| Formula | Method | Remark | Result | experimental value |
|---|---|---|---|---|
| BaO(100) (Fm-3m)/In₂S₃(001) (I4₁/amd) stack | r2SCAN+rVV10 with HSE06 band edges | - | valence band offset (BaO relative to In₂S₃) -0.936 eV; conduction band offset (BaO relative to In₂S₃) 0.359 eV | - |
| Fm-3m KF(100) on R-3m KLaO2(10-14) | r2SCAN+rVV10 with HSE06 band edges | - | valence band offset (KF relative to KLaO₂) -3.40 eV; conduction band offset (KF relative to KLaO₂) -0.128 eV | - |
| MoSe₂(0001) (P6₃/mmc)/Bi₂Al₄O₉(100) (Pbam) stack | r2SCAN+rVV10 with HSE06 band edges | - | valence band offset (MoSe₂ relative to Bi₂Al₄O₉) 0.385 eV; conduction band offset (MoSe₂ relative to Bi₂Al₄O₉) -2.07 eV | - |
| SrO(100) (Fm-3m)/SrBr₂(001) (P4/n) stack | r2SCAN+rVV10 with HSE06 band edges | - | valence band offset (SrO relative to SrBr₂) 1.30 eV; conduction band offset (SrO relative to SrBr₂) 0.571 eV | - |
| Ba₃In₂O₆(001) (I4/mmm)/Cu₂CdGeTe₄(001) (I-42m) stack | r2SCAN+rVV10 with HSE06 band edges | - | valence band offset (Ba₃In₂O₆ relative to Cu₂CdGeTe₄) -1.65 eV; conduction band offset (Ba₃In₂O₆ relative to Cu₂CdGeTe₄) -0.0599 eV | - |
| LaOCl(001) (P4/nmm)/LaBr₃(10-11) (P6₃/m) stack | r2SCAN+rVV10 with HSE06 band edges | - | valence band offset (LaOCl relative to LaBr₃) -0.671 eV; conduction band offset (LaOCl relative to LaBr₃) 0.528 eV | - |
| SiO₂(101) (I-42d)/CsS(011) (Immm) stack | r2SCAN+rVV10 with HSE06 band edges | - | valence band offset (SiO₂ relative to CsS) -5.70 eV; conduction band offset (SiO₂ relative to CsS) -0.576 eV | - |
| Li₂Te(111) (Fm-3m)/Na₂Te(111) (Fm-3m) stack | r2SCAN+rVV10 with HSE06 band edges | - | valence band offset (Li₂Te relative to Na₂Te) -0.0414 eV; conduction band offset (Li₂Te relative to Na₂Te) 0.159 eV | - |
| CaF₂(110) (Fm-3m)/SrBi₂Ta₂O₉(100) (Cmc2₁) stack, fit 2 | r2SCAN+rVV10 with HSE06 band edges | - | valence band offset (CaF₂ relative to SrBi₂Ta₂O₉) -1.89 eV; conduction band offset (CaF₂ relative to SrBi₂Ta₂O₉) 3.87 eV | - |
| NaCl(100) (Fm-3m)/AlNbO₄(001) (C2/m) stack | r2SCAN+rVV10 with HSE06 band edges | - | valence band offset (NaCl relative to AlNbO₄) 0.623 eV; conduction band offset (NaCl relative to AlNbO₄) 2.19 eV | - |
| MnPS₃(001) (C2/m)/Si(111) (Fd-3m) stack, fit 3 | r2SCAN+rVV10 with HSE06 band edges | - | valence band offset (MnPS₃ relative to Si) -1.53 eV; conduction band offset (MnPS₃ relative to Si) 0.343 eV | - |
| P41212 SiO2(001) on Pca21 HfO2(110), fit 2 | r2SCAN+rVV10 with HSE06 band edges | - | valence band offset (SiO₂ relative to HfO₂) 0.168 eV; conduction band offset (SiO₂ relative to HfO₂) 1.68 eV | - |
| CuInTe₂(103) (I-42d)/MgO₂H₂(0001) (P-3m1) stack | r2SCAN+rVV10 with HSE06 band edges | - | valence band offset (CuInTe₂ relative to MgO₂H₂) 0.552 eV; conduction band offset (CuInTe₂ relative to MgO₂H₂) -5.16 eV | - |
| ZrGeO₄(001) (I4₁/a)/Zr₃GeO₈(001) (I-42m) stack | r2SCAN+rVV10 with HSE06 band edges | - | valence band offset (ZrGeO₄ relative to Zr₃GeO₈) -0.0953 eV; conduction band offset (ZrGeO₄ relative to Zr₃GeO₈) 0.0116 eV | - |
| I-42d ZnCN2(110) on F-43m CdS(110) | r2SCAN+rVV10 with HSE06 band edges | - | valence band offset (ZnCN₂ relative to CdS) -0.423 eV; conduction band offset (ZnCN₂ relative to CdS) 2.39 eV | - |
| KBr(100) (Fm-3m)/Na₃OCl(100) (Pm-3m) stack | r2SCAN+rVV10 with HSE06 band edges | - | valence band offset (KBr relative to Na₃OCl) -1.78 eV; conduction band offset (KBr relative to Na₃OCl) 0.0780 eV | - |
| LiF(100) (Fm-3m)/CaS(100) (Fm-3m) stack, fit 2 | r2SCAN+rVV10 with HSE06 band edges | - | valence band offset (LiF relative to CaS) -4.67 eV; conduction band offset (LiF relative to CaS) 3.78 eV | - |
| BiScO₃(010) (Cc)/Ge(110) (Fd-3m) stack | r2SCAN+rVV10 with HSE06 band edges | - | valence band offset (BiScO₃ relative to Ge) -3.07 eV; conduction band offset (BiScO₃ relative to Ge) -0.156 eV | - |
| SiO₂(10-11) (P3₂21)/GeO₂(01-11) (P3₁21) stack, fit 4 | r2SCAN+rVV10 with HSE06 band edges | - | valence band offset (SiO₂ relative to GeO₂) -0.0480 eV; conduction band offset (SiO₂ relative to GeO₂) 2.38 eV | - |
| LaLuO₃(100) (Pnma)/ZrOS(110) (P2₁3) stack | r2SCAN+rVV10 with HSE06 band edges | - | valence band offset (LaLuO₃ relative to ZrOS) -1.19 eV; conduction band offset (LaLuO₃ relative to ZrOS) 1.89 eV | - |
| Fm-3m RbI(100) on R-3m Cs2O(0001) | r2SCAN+rVV10 with HSE06 band edges | - | valence band offset (RbI relative to Cs₂O) -3.52 eV; conduction band offset (RbI relative to Cs₂O) -1.18 eV | - |
| P4/nmm PbClF(001) on Pbam PbZrO3(001) | r2SCAN+rVV10 with HSE06 band edges | - | valence band offset (PbClF relative to PbZrO₃) -0.844 eV; conduction band offset (PbClF relative to PbZrO₃) -0.0906 eV | - |
| CaSO₄(010) (Cmcm)/ZrO₂(100) (Pca2₁) stack | r2SCAN+rVV10 with HSE06 band edges | - | valence band offset (CaSO₄ relative to ZrO₂) -0.517 eV; conduction band offset (CaSO₄ relative to ZrO₂) 2.20 eV | - |
| C2/c Ta2O5(100) on Pmn21 Te2SO7(110) | r2SCAN+rVV10 with HSE06 band edges | - | valence band offset (Ta₂O₅ relative to Te₂SO₇) -0.802 eV; conduction band offset (Ta₂O₅ relative to Te₂SO₇) -0.941 eV | - |
| F-43m ZnS(110) on I-42d AgAlTe2(101) | r2SCAN+rVV10 with HSE06 band edges | - | valence band offset (ZnS relative to AgAlTe₂) -1.14 eV; conduction band offset (ZnS relative to AgAlTe₂) 0.300 eV | - |
| HgCdTe₂(100) (P-4m2) [zincblende (110)]/Sr₂Nb₂O₇(010) (Cmc2₁) stack | r2SCAN+rVV10 with HSE06 band edges | - | valence band offset (HgCdTe₂ relative to Sr₂Nb₂O₇) 2.35 eV; conduction band offset (HgCdTe₂ relative to Sr₂Nb₂O₇) -1.27 eV | - |
| GeS₂(001) (P2₁/c)/Bi₂O₂Se(112) (I4/mmm) stack | r2SCAN+rVV10 with HSE06 band edges | - | valence band offset (GeS₂ relative to Bi₂O₂Se) -1.73 eV; conduction band offset (GeS₂ relative to Bi₂O₂Se) 0.783 eV | - |
| AlSb(110) (F-43m)/InAs(110) (F-43m) stack | r2SCAN+rVV10 with HSE06 band edges | - | valence band offset (AlSb relative to InAs) 0.186 eV; conduction band offset (AlSb relative to InAs) 1.45 eV | the interface of AlSb with InAs: valence band offset 0.18 eV (AlSb's edge is the higher, (001) face), conduction band offset 1.35 eV (AlSb's edge is the higher, InAs Gamma minimum to AlSb X minima) |
| SrF₂(111) (Fm-3m)/GaS(0001) (P6₃/mmc) stack | r2SCAN+rVV10 with HSE06 band edges | - | valence band offset (SrF₂ relative to GaS) -3.37 eV; conduction band offset (SrF₂ relative to GaS) 3.42 eV | - |
| F-43m CdS(110) on P4mm BaTiO3(100) | r2SCAN+rVV10 with HSE06 band edges | - | valence band offset (CdS relative to BaTiO₃) 1.56 eV; conduction band offset (CdS relative to BaTiO₃) 0.386 eV | - |
| ZnSiO₃(110) (C2/c)/HfO₂(111) (Fm-3m) stack | r2SCAN+rVV10 with HSE06 band edges | - | valence band offset (ZnSiO₃ relative to HfO₂) -1.22 eV; conduction band offset (ZnSiO₃ relative to HfO₂) -1.10 eV | - |
| KCl(110) (Fm-3m)/RbTbS₂(10-14) (R-3m) stack | r2SCAN+rVV10 with HSE06 band edges | 4f levels left out | valence band offset (KCl relative to RbTbS₂) -2.21 eV; conduction band offset (KCl relative to RbTbS₂) 1.26 eV | - |